With transition-state theory on RPBE//r2SCAN+rVV10, we obtain for the etch step (*O)3SiF + CF4(g) → (*O)2SiF2 + *OCF3 (CF4 breaking the Si-O back bond) on amorphous SiO₂ with a surface OH density of 4.1 nm⁻² (1.45 nm² slab cell, reaction at the Si with starting bonds of 1.58 Å to F and 1.60, 1.61 and 1.63 Å to O, of which the 1.63 Å one is cleaved) (remark: r2SCAN+rVV10 missed its lab check on barriers; one patch of a glass that a learned potential made; one site of one small amorphous model; the reference surface relaxed to a lower form; the surface is metastable, as it has a lower form) a log10 of the rate of crossing the barrier in s⁻¹ (from the gas at 1 Torr, per free site, 25 °C) of -58.4, a log10 of the rate of crossing the barrier in s⁻¹ (from the gas at 1 Torr, per free site, 250 °C) of -32.3 and a log10 of the rate of crossing the barrier in s⁻¹ (from the gas at 1 Torr, per free site, 600 °C) of -18.3.

With transition-state theory on rev-vdW-DF2//r2SCAN+rVV10, we obtain for the etch step CH2F2(g) → CH2F (on 1 Ge) + F (on 1 Ge) (CH2F2 breaking its C-F bond) on bare Ge(111), with adatoms and rest atoms (2×2) (1.66 nm² surface cell) (remark: not checked against measurements) a log10 of the rate of crossing the barrier in s⁻¹ (from the gas at 1 Torr, per free site, 25 °C) of -15.3, a log10 of the rate of crossing the barrier in s⁻¹ (from the gas at 1 Torr, per free site, 250 °C) of -8.0, a log10 of the rate of crossing the barrier in s⁻¹ (from the gas at 1 Torr, per free site, 600 °C) of -3.8, a log10 of the rate constant of crossing the barrier in s⁻¹ (from the adsorbed state, 25 °C) of -8.3 and a log10 of the rate constant of crossing the barrier in s⁻¹ (from the adsorbed state, 250 °C) of 0.1.